Calculations on AuUP₂O₈ (space group No. 12) with r²SCAN+U yield a ΔEf of -2.4 eV/atom.

With r²SCAN+rVV10, we obtain for C₁₆H₆AuCuF₁₀N₂ (space group No. 1) an elastic shear modulus of 6.0 GPa, a Young modulus of 16.0 GPa, a Poisson's ratio σ of 0.32, a volumetric mass density of 2.78 g cm⁻³, a bulk modulus of 13.6 GPa and a Ranganathan–Ostoja-Starzewski anisotropy index of 5.5.

With r²SCAN+rVV10, we obtain for K3Bi3MnSe8 (space group R-3m) an average partial charge on potassium by Bader partitioning of 0.80 e, an average partial charge on bismuth by Bader partitioning of 1.17 e, an average partial charge on manganese by Bader partitioning of 1.21 e and an average partial charge on selenium by Bader partitioning of -0.89 e.

With r²SCAN, we obtain for Bi₂RhMg₈ (space group No. 12) a color coordinate L* of 81, a CIE 1976 a* coordinate of -2, a b* coordinate in CIELAB colour space of 0.00 and a C* (CIELAB color) of 2.

Calculations on Pt₅IrLa₈ (space group No. 82) with r²SCAN yield a ΔEf of -1.1 eV/atom.

Calculations on Ni₂SbTe (space group No. 57) with r²SCAN yield a volume-normalized absorption cross section of a small nanosphere in water (400–700 nm) of 22 μm²/μm³ and a volume-normalized absorption cross section of a small nanosphere in water (700–1350 nm) of 3.8 μm²/μm³.

Calculations on HfAgNaF₆ (space group No. 163) with r²SCAN with spin–orbit coupling yield a SOC-induced valence-band spin splitting of 0.00 meV, a k-linear spin-splitting coefficient of the valence band of 0.00 eV Å, a spin-orbit-induced spin splitting in the conduction band of 0.00 meV and a conduction-band spin-splitting constant α of 0.00 eV Å.

With r²SCAN, we obtain for Sc2Zn3Al (space group P63/mmc) a volume of 17 Å³/atom.

Calculations on Ti3Ir2Zn (space group P4/mmm) with r²SCAN yield a Vzz at the Zn nucleus of 1.23 ×10²¹ V/m², a η of the EFG at Zn of 0.00, an abs(CQ) for Zn of 3.64 MHz and a highest pure quadrupole resonance frequency of zinc of 1.09 MHz.

Calculations on TaAuZn (space group P4/nmm) with r²SCAN yield an unscreened Drude ħω_p of 6.50 eV, a minimum Drude plasma frequency over polarization directions of 4.96 eV, a lowest plasmon frequency of 13.96 eV, a LSPR quality factor −ε′/ε″ (λ = 633 nm) of 0.47, a solar absorptance αs (opaque) of 34 % and a VLT (10 nm film) of 20 %.

With r²SCAN, we obtain for Ba2Pd3Zn (space group Pmm2) a color coordinate L* of 72, a CIE 1976 a* coordinate of 0.00, a b* coordinate in CIELAB colour space of -1 and a C* (CIELAB color) of 1.

Calculations on CoFeTiHf (space group No. 216) with r²SCAN yield an ε″ (interband, 3 eV) of 17 and an ε″ (interband, 5 eV) of 11.

Calculations on RuBiBa₂O₆ (space group No. 225) with r²SCAN yield a highest pure quadrupole resonance frequency of oxygen of 1.46 MHz.

With r²SCAN+U, we obtain for V₃InO₈ (space group No. 1) a Vzz at the In nucleus of -4.88 ×10²¹ V/m², a η of the EFG at In of 0.39, an abs(CQ) for In of 91.0 MHz and a highest pure quadrupole resonance frequency of indium of 15.0 MHz.

Calculations on SnPuRbI₆ (space group No. 149) with r²SCAN+U yield a Pu-projected spin moment magnitude from a calculation with spin-orbit coupling of 4.76 μ_B and a total spin moment M_spin with spin–orbit coupling (SOC) of 4.86 μB per formula unit.

With r²SCAN, we obtain for CuAsSe2 (space group Pna21) a mean Cu Bader volume of 14.7 Å^3, a mean As Bader volume of 23.6 Å^3 and a mean Se Bader volume of 28.3 Å^3.

With r²SCAN+U+rVV10 shifted to the HSE06 gap, we obtain for Mn₃CaCl₈ (space group No. 166) a static index of refraction (electronic only) of 1.78, an electronic contribution to the dielectric constant of 3.17, an optical constant n at 589 nm of 1.81, a static electronic birefringence of 0.044, a Δn(589 nm) of 0.047 and an Abbe number of 42.

With r²SCAN, we obtain for Sc4GaC2As (space group P-6m2) a Vzz at the As nucleus of -23.8 ×10²¹ V/m², a η of the EFG at As of 0.00, an abs(CQ) for As of 179 MHz and a highest pure quadrupole resonance frequency of arsenic of 89.6 MHz.

Calculations on AuPtBa₂ (space group No. 38) with r²SCAN yield a density of states at the Fermi level of 0.54 per eV per atom.

Calculations on Ba2ZnF7 (space group C2/c) with r²SCAN yield an abs(CQ) for Zn of 2.88 MHz and a highest pure quadrupole resonance frequency of zinc of 0.777 MHz.

Calculations on In₂SrBa₂ (space group No. 12) with r²SCAN yield a Ba 5d partial density of states at the Fermi level per eV per Ba atom of 0.48, a Sr 4d partial density of states at the Fermi level per eV per Sr atom of 0.55, an In 5s partial density of states at the Fermi level per eV per In atom of 0.028 and an In 5p partial density of states at the Fermi level per eV per In atom of 0.63.

With r²SCAN+rVV10, we obtain for SnY₄GeSe₂ (space group No. 119) a Fermi-level density of states g(EF) in the presence of SOC of 0.14 per eV per atom.

Calculations on InCo₂MnC (space group No. 123) with r²SCAN yield a resistivity–mean free path product along the worst axis of 44.7 ×10⁻¹⁶ Ω m².

With r²SCAN, we obtain for Pd₄Mg₃Sr₂ (space group No. 64) a resistivity–mean free path product along the worst axis of 30.6 ×10⁻¹⁶ Ω m².

Calculations on Zn₂Ni₄Y₂La (space group No. 12) with r²SCAN yield an elastic shear modulus of 31.6 GPa, a Young modulus of 85.4 GPa, a Poisson's ratio σ of 0.35, a volumetric mass density of 6.96 g cm⁻³, a bulk modulus of 93.9 GPa and a Ranganathan–Ostoja-Starzewski anisotropy index of 0.61.

With r²SCAN+rVV10, we obtain for SrTeS₃ (space group No. 62) an electron DOS mass mde of 2.2 m₀, an effective conduction band density of states (300 K) of 8.3e+19 per cm³, an energy separation to the next conduction band of 0.00 eV, a hole mass of 0.83 m₀, a hole density-of-states effective mass of 1.6 m₀ and a NV (300 K) of 5e+19 per cm³.

Calculations on SrSb₂Te₄ (space group No. 63) with r²SCAN+rVV10 yield a Sb 5s orbital occupancy per atom of 1.9, a VBM-referenced center of mass of the occupied Sb 5s partial DOS of -8.90 eV, a Sb 5p orbital occupancy per atom of 2.7, a Te 5s orbital occupancy per atom of 1.8, a VBM-referenced center of mass of the occupied Te 5s partial DOS of -10.87 eV and a Te 5p orbital occupancy per atom of 4.6.

Calculations on Rh₃LaSi₂ (space group No. 191) with r²SCAN yield a color coordinate L* of 81, a CIE 1976 a* coordinate of -5, a b* coordinate in CIELAB colour space of 15 and a C* (CIELAB color) of 16.

With r²SCAN, we obtain for AgPtPd₂B (space group No. 123) a color coordinate L* of 85, a CIE 1976 a* coordinate of -4, a b* coordinate in CIELAB colour space of 7 and a C* (CIELAB color) of 8.

Calculations on HgNa₂K₂Sb₂ (space group No. 166) with r²SCAN+rVV10 yield a Vzz at the K nucleus of 0.82 ×10²¹ V/m², a η of the EFG at K of 0.00, an abs(CQ) for K of 1.20 MHz, a highest pure quadrupole resonance frequency of potassium of 0.598 MHz, a Vzz at the Na nucleus of 1.32 ×10²¹ V/m² and a η of the EFG at Na of 0.00.

With r²SCAN, we obtain for Rh₃Hf₂ (space group No. 12) a Hf 5d orbital occupancy per atom of 2.8, a centre of gravity of the occupied Hf 5d states with respect to the Fermi energy of -3.23 eV, a Rh 4d orbital occupancy per atom of 8.3 and a centre of gravity of the occupied Rh 4d states with respect to the Fermi energy of -2.99 eV.

Calculations on Ir2VGa (space group P4/mmm) with r²SCAN yield a V-projected spin moment magnitude from a calculation with spin-orbit coupling of 0.68 μ_B.